Calculated properties

formula, symmetry, case, theory, "nearest-neighbour distance dNN of Ta (neighbour: Ga), charge +2 [angstrom]", "nearest-neighbour distance dNN of Ta (neighbour: Ga), charge +1 [angstrom]", "nearest-neighbour distance dNN of Ta (neighbour: Ga), charge 0 [angstrom]", "nearest-neighbour distance dNN of Ta (neighbour: Ga), charge -1 [angstrom]"
GaAl3P4, P-43m, "interstitial Ta, an ordered alloy", HSE06, 2.60, 2.50, 2.50, 2.50